When CoNi6Ge4 (P3m1) is calculated with HSE06 hybrid DFT, the density of states within about 0.4 eV of the Fermi energy is 0.359 states/eV per atom.
We ran DFT (PBEsol) on Zr2Ni2Au (P4/mbm, No. 127) and found that its density of states within about 0.4 eV of the Fermi energy is 0.689 states/eV per atom.
We ran HSE06 hybrid DFT on In4GeS3 (Pmmn, No. 59) and found that its density of states within about 0.4 eV of the Fermi energy is 0.204 states/eV per atom.
When an Y-on-La substitution in LaCoIn5 (P4/mmm, No. 123) (1-in-4 replacement) is calculated with AM05, the density of states within about 0.4 eV of the Fermi energy is 0.477 states/eV per atom.
When ordered In0.5Ga0.5Sb (C222, No. 21) is calculated with OFR2, the density of states within about 0.4 eV of the Fermi energy is 0.398 states/eV per atom.
When a Zn-on-Al substitution in CaCuAl (P31m, No. 157) (1-in-9 replacement) is calculated with WC, the density of states within about 0.4 eV of the Fermi energy is 0.546 states/eV per atom.
We ran r2SCAN meta-GGA on Sc5O2 (P-1, No. 2) and found that its density of states within about 0.4 eV of the Fermi energy is 0.989 states/eV per atom.
We ran GAM on HfNbNiSi2 (C2/m, No. 12) and found that its density of states within about 0.4 eV of the Fermi energy is 0.489 states/eV per atom.
We ran WC on a neutral Ni vacancy in LaNiGa (P63/mmc) (24-atom cell) and found that its density of states within about 0.4 eV of the Fermi energy is 1.024 states/eV per atom.
We ran r2SCAN meta-GGA on Hf2Pd (Fd-3m, No. 227) and found that its density of states within about 0.4 eV of the Fermi energy is 0.881 states/eV per atom.
We ran DFT (PBEsol) on In4GaAlSb6 (Pmm2) (remark: doubtful) and found that its density of states within about 0.4 eV of the Fermi energy is 0.435 states/eV per atom.
When a neutral Zn monovacancy (site 1 of 2) in Sr2AuZn3 (Fmmm, No. 69) (36-atom simulation cell) is calculated with r2SCAN+SOC, the density of states within about 0.4 eV of the Fermi energy is 0.579 states/eV per atom.
We ran r2SCAN+rVV10 on a neutral Ni-on-Al antisite defect (site 4 of 6) in Ti4NiAgAl6 (Imm2, No. 44) (24-atom simulation cell) and found that its density of states within about 0.4 eV of the Fermi energy is 0.698 states/eV per atom.
We ran DFT (PBEsol) on a Sc-on-Sn substitution in Au5Sn (R32, No. 155) (1-in-4 replacement) and found that its density of states within about 0.4 eV of the Fermi energy is 0.311 states/eV per atom.
We ran DFT (PBEsol) on a neutral Cr monovacancy in HfMoCr4 (F-43m, No. 216) (24-atom simulation cell) and found that its density of states within about 0.4 eV of the Fermi energy is 0.966 states/eV per atom.
We ran r2SCAN meta-GGA on a neutral Si-on-Ge antisite (site 1 of 3) in Ge3Si6C (Imm2) (50-atom cell) and found that its density of states within about 0.4 eV of the Fermi energy is 0.050 states/eV per atom.
We ran HSE06 hybrid DFT on Nb5AsTe2 (Cm, No. 8) (pair in the close arrangement) and found that its density of states within about 0.4 eV of the Fermi energy is 0.549 states/eV per atom.
When a neutral native Sb interstitial in La2Pd4BiSb3 (P-4m2, No. 115) (30-atom simulation cell) is calculated with r2SCAN+D3(BJ)-ATM, the density of states within about 0.4 eV of the Fermi energy is 0.410 states/eV per atom.
We ran r2SCAN+rVV10 on Hf4NiPtSi6 (Fmm2, No. 42) and found that its density of states within about 0.4 eV of the Fermi energy is 0.270 states/eV per atom.
When PtPdF5 (C2/c, No. 15) is calculated with HSE06 hybrid DFT (remark: doubtful: a missing or small moment may come from starting with too little spin, or none), the density of states within about 0.4 eV of the Fermi energy is 0.357 states/eV per atom.
When an Al-on-Mo substitution in MoAs2 (C2/m, No. 12) (1-in-12 replacement) is calculated with DFT-LDA, the density of states within about 0.4 eV of the Fermi energy is 0.424 states/eV per atom.
We ran r2SCAN meta-GGA on PdNi4In (F-43m, No. 216) and found that its density of states within about 0.4 eV of the Fermi energy is 1.053 states/eV per atom.
When a neutral Co-on-Zr antisite defect in Zr3Ti3CoSe2 (P31m, No. 157) (27-atom simulation cell) is calculated with SG4, the density of states within about 0.4 eV of the Fermi energy is 0.885 states/eV per atom.
We ran HISS on CsCl-type TiRu and found that its density of states within about 0.4 eV of the Fermi energy is 0.132 states/eV per atom.
We ran HISS on Zr5C3N2 (R-3m, No. 166) and found that its density of states within about 0.4 eV of the Fermi energy is 0.175 states/eV per atom.
When a Zn-on-Fe substitution (site 2 of 5) in Fe5Co (P-3m1, No. 164) (10% Zn doping) is calculated with DFT (PBEsol) (remark: doubtful: it relaxed to a cell whose proportions differ from the given one's by over 8%), the density of states within about 0.4 eV of the Fermi energy is 1.285 states/eV per atom, the spin polarization near the Fermi level is -0.34 %, the net magnetic moment of the simulation cell (spin only) is 1.523 μB and the maximum atom-resolved spin moment is 1.077 μB.
When a neutral Sn monovacancy in Pt9InSn2 (P4/mmm, No. 123) (24-atom simulation cell) is calculated with DFT (PBEsol), the density of states within about 0.4 eV of the Fermi energy is 0.661 states/eV per atom.
When a neutral Ge vacancy (site 2 of 7) in Ge7SiC4 (P3m1) (36-atom cell) is calculated with GFN1-xTB (tight binding), the density of states within about 0.4 eV of the Fermi energy is 0.117 states/eV per atom.
We ran r2SCAN+D3(BJ)-ATM on ordered Hf0.5Ti0.5MoN (Imma, No. 74) and found that its density of states within about 0.4 eV of the Fermi energy is 0.464 states/eV per atom and its formation energy referenced to the P4/nmm phases of HfMoN and TiMoN is 18.68 meV per atom.
We ran r2SCAN+rVV10 on Y6GaSn2 (P-62m) and found that its density of states within about 0.4 eV of the Fermi energy is 1.206 states/eV per atom.
We ran HISS+SOC on Al substituting for C (site 1 of 3) in GeSi12C3 (Cm) (1 in 6) and found that its density of states within about 0.4 eV of the Fermi energy is 0.076 states/eV per atom.
When Hf2Te (C2/m, No. 12) is calculated with r2SCAN meta-GGA, the density of states within about 0.4 eV of the Fermi energy is 0.669 states/eV per atom.